Computed values

| crystal | case | theory | result |
|---|---|---|---|
| gaseous SnF2(NH2)2⁺ | doublet, cation of: diamidodifluorotin | ωB97X-D3(BJ) | Hirshfeld charge on the Sn atom 0.98 e; Hirshfeld charge on each F atom -0.23 e; least positive Hirshfeld charge on one amido ligand 0.04 e; most positive Hirshfeld charge on one amido ligand 0.44 e; Hirshfeld spin population on the Sn atom 0.04; Hirshfeld spin population on each F atom 0.00 |
| gaseous SnH3Br⁺ | doublet, cation of: bromotrihydridotin | ωB97X-D3(BJ) | Hirshfeld charge on the Sn atom 0.64 e; Hirshfeld charge on each H atom -0.01 e; Hirshfeld charge on the Br atom 0.40 e; Hirshfeld spin population on the Sn atom 0.02; Hirshfeld spin population on each H atom 0.00; Hirshfeld spin population on the Br atom 0.95 |